First-principles data

elemental silicon-I, Al<sub>Si</sub> center, charge -1, defect conc. 1E20 cm-3, w/o free-carrier scattering | HSE06 (partly with r²SCAN force constants) + T-matrix and Boltzmann transport (remark: the same calculation in r2SCAN missed its lab check on dopants that give free carriers) | phononic thermal conductivity k<sub>ph</sub> at 200 K 238 W/(m K) | phononic thermal conductivity k<sub>ph</sub> at 400 K 104 W/(m K) | phononic thermal conductivity k<sub>ph</sub> at 600 K 66.2 W/(m K)
gaseous V(SH)2⁺, triplet, cation of: bis(sulfanyl)vanadium | ωB97M-V//ωB97X-D3(BJ) | E<sub>elec</sub>(S = 2) − E<sub>elec</sub>(S = 1) 0.60 eV
Hf(NEtMe)4 adsorbed on amorphous SiO2 with 4.1 Si-CH3 per nm², molecularly adsorbed at 0.69 per nm² | r²SCAN+rVV10 (remark: one small patch, and a learned potential made the glass) | shortest nonbonded distance from Hf of the adsorbed species to H of the substrate surface 3.41 Å | largest adsorption-induced change in Hf-N bond length 0.010 Å
the reaction CHCHCCCHCH* → CHCHCCCH* + CH* on Si-terminated IrSi(011) (axes b < a < c) | RPBE//rev-vdW-DF2 | activation energy from the adsorbed reactant 2.03 eV
the gas-phase reaction HMe-amd → CH3NCCH2 + CH3NH2, HMe-amd: N,N'-dimethylacetamidine | ωB97M(2)//PBE0-D3(BJ) (remark: not checked against measurements) | ΔH<sub>r</sub>(T = 298 K) 151.4 kJ/mol
In-Ga-Zn oxide (amorphous, 1:4:1 metal atomic ratio), O vacancy (charge +1; the missing O was bonded to 1 In and 3 Ga; nearest metals Ga at 1.8 Å, Ga at 2.1 Å, Ga at 2.5 Å, In at 2.5 Å and Ga at 3.2 Å) | DFT-HSE06 (remark: not checked against measurements; a learned potential made the glass) | energy relative to the average of the two neighboring charge states (positive if this form is never stable) 0.48 eV
α-germanium, C<sub>Ge</sub> center, uncharged | PBEsol (partly with r²SCAN force constants) + T-matrix and Boltzmann transport (remark: the same calculation in r2SCAN missed its lab check; the host's gap nearly or wholly closes in this functional; sensitive to a small gap between the defect's levels) | phonon thermal conductivity at 300 K and a defect density of 1 × 10¹⁷ cm⁻³ 49.9 W/(m K) | lattice thermal conductivity at 300 K for a defect concentration of 1 × 10¹⁸ cm⁻³ 49.7 W/(m K) | lattice thermal conductivity at 300 K for a defect concentration of 1 × 10¹⁹ cm⁻³ 48.4 W/(m K) | lattice heat conductivity for 1 × 10²⁰ defects per cubic centimetre at 300 K 40.3 W/(m K) | phonon thermal conductivity at 300 K and a defect density of 1 × 10²¹ cm⁻³ 23.7 W/(m K)
CHCHN* → C<sub>2</sub>H<sub>2</sub>* + N* on the Si-terminated NiSi<sub>2</sub>(111) surface | harmonic transition-state theory on rev-vdW-DF2 (remark: this method missed its lab check on barriers; the surface itself rearranges) | log10(k<sub>1</sub>/s⁻¹), forward step, T = 200 °C -7.1 | log10(k<sub>1</sub>/s⁻¹), forward step, T = 300 °C -3.6 | log10(k<sub>1</sub>/s⁻¹), forward step, T = 400 °C -1.1 | log10 of the reverse rate constant in s⁻¹ at 300 °C, per site at unit coverages 6.1